First-principles data

crystal, symmetry, case, theory, remark, ΔE_sub [eV]
ordered InAs₀.₇₅Sb₀.₂₅, P1, "Ge-for-Sb substitution, sublattice concentration 1/4", MS0, doubtful: it includes the strain energy of another functional's geometry, 0.91